{"formula": "amorphous Ga-Zn mixed oxide with a molar Ga-to-Zn ratio of 1:5", "case": "O atom (bonded to 1 Ga and 2 Zn; 2.83 Å from the defect) at interstitial H (charge +1; as a hydroxyl; nearest metals Zn at 2.5 Å, Ga at 2.5 Å, Zn at 2.5 Å, Zn at 2.6 Å and Zn at 2.7 Å)", "xc": "HSE06 on r²SCAN geometries", "remark": "such values missed their lab check; a learned potential made the glass", "¹⁷O C_Q [MHz]": 4.24}
{"formula": "amorphous In-Zn oxide (In:Zn = 1:1)", "case": "O atom (bonded to 3 In and 1 Zn at 1.99 to 2.22 Å), defect-free, quenched sample 7", "xc": "r²SCAN with semicore states", "remark": "such values missed their lab check; a learned potential made the glass", "¹⁷O C_Q [MHz]": -2.06}
{"formula": "amorphous 1:2:1 indium-gallium-zinc oxide", "case": "O atom (bonded to 1 In, 2 Ga and 1 Zn; 2.90 Å from the defect) at interstitial H (charge -1; as H on metal; nearest metals Ga at 1.5 Å, Ga at 2.6 Å, Ga at 2.8 Å, Ga at 3.4 Å and Zn at 3.4 Å)", "xc": "DFT-r2SCAN", "remark": "such values missed their lab check; a learned potential made the glass; usually not the lowest form at this charge; includes a lasting rearrangement of the glass", "¹⁷O C_Q [MHz]": 2.93, "asymmetry parameter of the nuclear quadrupole interaction": 0.61}
{"formula": "amorphous In-Ga mixed oxide with a molar In-to-Ga ratio of 1:5", "case": "O atom (bonded to 3 Ga; to 4 Ga without the defect; 2.08 Å from the defect) at an O vacancy (charge 0; the missing O was bonded to 3 Ga; nearest metals Ga at 1.7 Å, Ga at 2.2 Å, Ga at 2.2 Å, Ga at 3.4 Å and Ga at 3.5 Å)", "xc": "DFT-r2SCAN", "remark": "such values missed their lab check; a learned potential made the glass; includes a lasting rearrangement of the glass", "¹⁷O C_Q [MHz]": 5.37, "asymmetry parameter of the nuclear quadrupole interaction": 0.54}
{"formula": "amorphous Ga-Zn mixed oxide with a molar Ga-to-Zn ratio of 5:1", "case": "O atom (bonded to 2 Ga and 1 Zn; 3.18 Å from the defect) at interstitial H (charge +1; as a hydroxyl; nearest metals Ga at 2.4 Å, Ga at 2.5 Å, Ga at 2.7 Å, Ga at 3.1 Å and Ga at 3.4 Å)", "xc": "DFT-r2SCAN", "remark": "such values missed their lab check; a learned potential made the glass; includes a lasting rearrangement of the glass", "¹⁷O C_Q [MHz]": 5.93, "asymmetry parameter of the nuclear quadrupole interaction": 0.40}
{"formula": "Ga2O3 (amorphous)", "case": "O atom (bonded to 3 Ga at 1.86 to 1.94 Å) (the higher in coupling of 2 such), pristine, quenched model 6", "xc": "r²SCAN with semicore states", "remark": "such values missed their lab check; a learned potential made the glass", "¹⁷O C_Q [MHz]": 6.11}
{"formula": "amorphous In-Zn mixed oxide with a molar In-to-Zn ratio of 5:1", "case": "O atom (bonded to 2 In and 1 Zn at 1.98 to 2.15 Å), pristine, quenched model 3", "xc": "r²SCAN with semicore states", "remark": "such values missed their lab check; a learned potential made the glass", "¹⁷O C_Q [MHz]": 2.76}
{"formula": "amorphous Ga-Zn mixed oxide with a molar Ga-to-Zn ratio of 1:2", "case": "O atom (bonded to 1 Ga and 3 Zn; 3.45 Å from the defect) at interstitial H (charge +1; as a hydroxyl; nearest metals Zn at 2.2 Å, Ga at 2.5 Å, Zn at 2.5 Å, Zn at 2.9 Å and Ga at 3.0 Å)", "xc": "HSE06 on r²SCAN geometries", "remark": "such values missed their lab check; a learned potential made the glass", "¹⁷O C_Q [MHz]": -2.75}